Computed values

Q: What does ωB97M-V/SMD//B3LYP-D4 give for the wet-etch reaction in which aqueous F⁻ breaks the Ge-H bond of a GeH(SiH₃)(OH)-H cluster modeling SiGe (3 additional explicit H₂O, etchant at 1 mol L⁻¹, associative reaction path) (remark: this method missed its lab check; rough, as its top isn't a saddle; ωB97M-V's barriers for Ge and SiGe are far above those from measured etch rates)?
A: The gas-phase electronic part of the Gibbs energy barrier at 25 °C is 36.7 kJ/mol, the continuum solvation part of the Gibbs energy barrier at 25 °C is 55.2 kJ/mol, the zero-point part of the Gibbs energy barrier at 25 °C is -0.4 kJ/mol, the thermal enthalpy part of the Gibbs energy barrier at 25 °C is -4.1 kJ/mol and the entropic (-TΔS) part of the Gibbs energy barrier at 25 °C is 61.3 kJ/mol.

Task: estimate the ωB97M-V/SMD//B3LYP-D4 result for Si–Ge bond cleavage in SiH₂(GeH₃)-GeH₃ (SiGe cluster model) by HF with HCl in aqueous solution (1 M pre-complexed etchant, +3 explicit H2O, direct reaction, no adduct formed) (remark: this method missed its lab check; ωB97M-V's barriers for Ge and SiGe are far above those from measured etch rates).
Answer: gas-phase electronic part of the Gibbs energy barrier at 25 °C 88.5 kJ/mol, continuum solvation part of the Gibbs energy barrier at 25 °C -29.6 kJ/mol, zero-point part of the Gibbs energy barrier at 25 °C 5.7 kJ/mol, thermal enthalpy part of the Gibbs energy barrier at 25 °C 2.4 kJ/mol and entropic (-TΔS) part of the Gibbs energy barrier at 25 °C 49.0 kJ/mol